HSE06 predicts that a substitutional Sn impurity at the Cd site in Ba2 Cd1 in I4/mmm (site fraction 1/9) has an energy of substitution of -0.98 eV.
r²SCAN gives Sc3PdPt2Sn3 in P-62m (remark: doubtful: the cell and its end members may not have kept one structure) an E_mix (ref. ScPtSn and ScPdSn, both P-62m) of -5.926 meV/atom.
HSE06 gives Hf3Ir2CuAl3 in P31m an average DOS within approximately ±0.4 eV of the Fermi level of 0.214 states/eV per atom.
r²SCAN+D3(BJ) gives the F6 K1 Li1 Rh1 (11-20) surface in P312 (10.5 Å thick film) a valence band maximum below the vacuum level of 7.14 eV.
HSE06 gives a substitutional vanadium impurity at the Zn site in Cd2 Hg1 Te4 Zn1 in Amm2 (site fraction 1/4) (remark: doubtful: it includes the strain energy of another functional's geometry) an energy of substitution of -0.03 eV.
r²SCAN predicts that Co1 Pt4 in I4/m has an average DOS within approximately ±0.4 eV of the Fermi level of 0.975 states/eV per atom, an electron spin polarization in an energy window around E_F of -28.24 % and a maximum site-projected spin moment of 2.237 Bohr magnetons.
LDA gives a substitutional Ir impurity at the Co site (next to 8 Co, 2 Nb and 2 W) in Co9 Nb1 Ti1 W1 in Amm2 (site fraction 1/18) an average DOS within approximately ±0.4 eV of the Fermi level of 1.086 states/eV per atom.
r²SCAN gives Hf1 Si2 Zr1 in P4/mmm a ΔH_f of -0.68 eV per atom.
MS-B86bl gives the (11-20) surface of Rb3K2AgSb2 in R-3m (9.1 Å film) a calculated band-gap energy of 0.41 eV.
HISS+SOC gives the Bi2 O2 Sr2 Te3 (010) surface in C2/m (8.5 Å thick film) a calculated band-gap energy of 1.46 eV.
r²SCAN+rVV10 gives a sheet of Tl2O in R-3m (4 layers) a valence band maximum below the vacuum level of 4.88 eV.
r²SCAN-L predicts that Si1 W1 Zr1 in Fmmm has an average DOS within approximately ±0.4 eV of the Fermi level of 0.454 states/eV per atom.